Calculated properties

DFT-r2SCAN run on diopside (CaMgSi2O6) (C2/c), (010) surface, ending in half a plane of O over Ca finished: outward shift δz of outer O atoms with respect to mid-slab = -0.01 Å
DFT-r2SCAN run on LaMg3Zn2(80-1) slab (C2/m, No. 12), outermost layer LaMgZn, subsurface Mg4Zn2 finished: outward shift δz of outer Mg atoms with respect to mid-slab = -0.13 Å, outward shift δz of outer Zn atoms with respect to mid-slab = -0.30 Å, outward shift δz of outer La atoms with respect to mid-slab = -0.37 Å
r²SCAN+rVV10 run on C10H18Cu2N4O10(010) slab (P-1, No. 2), outermost layer half a plane of H, subsurface half a plane of H and O finished: outward shift δz of outer H atoms with respect to mid-slab = -0.51 Å
DFT-r2SCAN run on Fe3Ni2(015) slab (Immm, No. 71), outermost layer Fe3Ni2, subsurface Fe3Ni2 finished: outward shift δz of outer Ni atoms with respect to mid-slab = -0.14 Å
r²SCAN+rVV10 run on ThNI(001) slab (P4/nmm, No. 129), outermost layer I, subsurface Th finished: outward shift δz of outer I atoms with respect to mid-slab = 0.02 Å
r²SCAN+rVV10 run on CuHg2AlTe4 (Pmn21), (110) surface, ending in Al over Te finished: outward shift δz of outer Al atoms with respect to mid-slab = -0.79 Å
DFT-r2SCAN run on La2MgPt2Zn3(010) slab (Cm, No. 8), outermost layer La2MgPt2Zn3, subsurface La2MgPt2Zn3 finished: outward shift δz of outer Pt atoms with respect to mid-slab = -0.15 Å, outward shift δz of outer Mg atoms with respect to mid-slab = 0.07 Å, outward shift δz of outer La atoms with respect to mid-slab = -0.08 Å
r²SCAN+rVV10 run on As2Se3(101) slab (Pnma, No. 62), outermost layer Se, subsurface Se finished: outward shift δz of outer Se atoms with respect to mid-slab = -0.38 Å
r²SCAN+U run on elpasolite Cs2KFeF6(111) slab, outermost layer half a plane of K, subsurface Cs finished: outward shift δz of outer K atoms with respect to mid-slab = -0.13 Å
r²SCAN+U run on CaFeO2 (P-421m), (110) surface, ending in half a plane of Fe over O finished: outward shift δz of outer Fe atoms with respect to mid-slab = -0.23 Å
DFT-r2SCAN run on SrN2(001) slab (I4/mmm, No. 139), outermost layer N, subsurface Sr finished: outward shift δz of outer N atoms with respect to mid-slab = -0.03 Å
DFT-r2SCAN run on ZnMnS2 (P3m1), (11-20) surface, ending in ZnMnS2 over ZnMnS2 finished: outward shift δz of outer Mn atoms with respect to mid-slab = -0.40 Å, outward shift δz of outer Zn atoms with respect to mid-slab = -0.47 Å
DFT-r2SCAN run on LaTi2Ir2 (I4/mmm), (001) surface, ending in half a plane of La over Ir finished: outward shift δz of outer La atoms with respect to mid-slab = -0.23 Å
DFT-r2SCAN run on zavaritskite (BiOF), (001) slab, outermost layer F, subsurface Bi finished: outward shift δz of outer F atoms with respect to mid-slab = -0.02 Å
DFT-r2SCAN run on CsCl-type ErAu(100) slab, outermost layer half a plane of Au, subsurface Er finished: outward shift δz of outer Au atoms with respect to mid-slab = -0.28 Å
r²SCAN+rVV10 run on tetragonal CsAuI3 perovskite(112) slab (I4/mmm, No. 139), outermost layer I, subsurface I and Cs2Au2I2 finished: outward shift δz of outer I atoms with respect to mid-slab = -0.13 Å
DFT-r2SCAN run on Mg2Rh3Te (P-3m1), (0001) surface, ending in half a plane of Te over Rh finished: outward shift δz of outer Te atoms with respect to mid-slab = -0.07 Å
DFT-r2SCAN run on TmPt2Si2(001) slab (I4/mmm, No. 139), outermost layer half a plane of Tm, subsurface Si finished: outward shift δz of outer Tm atoms with respect to mid-slab = -0.38 Å
r²SCAN+rVV10 run on C9H7BrCuN3O2 (P-1), (110) surface, ending in CuH over H finished: outward shift δz of outer Cu atoms with respect to mid-slab = -0.80 Å, outward shift δz of outer H atoms with respect to mid-slab = -0.23 Å
DFT-r2SCAN run on Er(0001) slab (P63/mmc, No. 194), outermost layer Er, subsurface Er finished: outward shift δz of outer Er atoms with respect to mid-slab = -0.06 Å
DFT-r2SCAN run on HoRu2SiC(001) slab (Cmcm, No. 63), outermost layer half a plane of HoSi, subsurface Ru finished: outward shift δz of outer Ho atoms with respect to mid-slab = -0.32 Å, outward shift δz of outer Si atoms with respect to mid-slab = -0.26 Å
DFT-r2SCAN run on BiMgVO5(10-1) slab (P21/c, No. 14), outermost layer half a plane of O, subsurface half a plane of O, O, BiMg, O, V, 2 O, V, O, BiMg, O, 2 O, 2 O and O finished: outward shift δz of outer O atoms with respect to mid-slab = 0.08 Å
r²SCAN+rVV10 run on La4AsS3(100) slab (I4/mmm, No. 139), outermost layer La4AsS3, subsurface La4AsS3 finished: outward shift δz of outer S atoms with respect to mid-slab = 0.02 Å, outward shift δz of outer La atoms with respect to mid-slab = -0.15 Å, outward shift δz of outer As atoms with respect to mid-slab = 0.19 Å
DFT-r2SCAN run on La2Cu3Ga(111) slab (Fmmm, No. 69), outermost layer CuGa, subsurface 2 La finished: outward shift δz of outer Cu atoms with respect to mid-slab = -0.26 Å, outward shift δz of outer Ga atoms with respect to mid-slab = -0.04 Å
DFT-r2SCAN run on Zn4InGaO7(0001) slab (P63/mmc, No. 194), outermost layer half a plane of GaO, subsurface O finished: outward shift δz of outer O atoms with respect to mid-slab = 0.60 Å, outward shift δz of outer Ga atoms with respect to mid-slab = -0.13 Å
DFT-r2SCAN run on SrLaMgTaO6(010) slab (Pc, No. 7), outermost layer O, subsurface O and La finished: outward shift δz of outer O atoms with respect to mid-slab = -0.31 Å
DFT-r2SCAN run on Ba2AgTeO6 (I4/m), (112) surface, ending in O over O and O finished: outward shift δz of outer O atoms with respect to mid-slab = -0.12 Å
DFT-r2SCAN run on α-TiAu(101) slab, outermost layer Ti, subsurface Au finished: outward shift δz of outer Ti atoms with respect to mid-slab = -0.32 Å
DFT-r2SCAN run on Pt3In7(100) slab (Im-3m, No. 229), outermost layer half a plane of In, subsurface PtIn4 finished: outward shift δz of outer In atoms with respect to mid-slab = 0.23 Å
DFT-r2SCAN run on Ba3ZnTiWO9 (P63mc), (11-20) surface, ending in 2 O over O finished: outward shift δz of outer O atoms with respect to mid-slab = -0.14 Å
DFT-r2SCAN run on DyZnPO (R-3m), (10-14) surface, ending in ZnO over P finished: outward shift δz of outer O atoms with respect to mid-slab = -0.27 Å, outward shift δz of outer Zn atoms with respect to mid-slab = -0.34 Å
r²SCAN+rVV10 run on Sc2TeSe2 (Immm), (010) surface, ending in Sc2TeSe2 over Sc2TeSe2 finished: outward shift δz of outer Sc atoms with respect to mid-slab = -0.16 Å, outward shift δz of outer Se atoms with respect to mid-slab = 0.06 Å, outward shift δz of outer Te atoms with respect to mid-slab = 0.57 Å